Calculated properties

Ru(cyclo[C(CHCH3)CHCHCHCH]) adsorbed on Ru/Si-terminated CsCl-type RuSi(110) was studied in rev-vdW-DF2, where its shortest bond from adsorbate Ru to surface Si equals 2.41 Å, its shortest bond from adsorbate Ru to surface Ru equals 2.43 Å, its shortest bond from adsorbate C to surface Ru equals 2.35 Å, its longest C-C bond length within the adsorbate equals 1.52 Å and its longest Ru-C bond length within the adsorbate equals 2.25 Å.
Within rev-vdW-DF2, a self-adatom on Ru(0001) precovered with 15.7 Si atoms nm⁻² (simulation cell of 1.02 nm² in the surface plane) (remark: the layer is metastable) is found to have a shortest bond from adsorbate Ru to surface Si of 2.25 Å.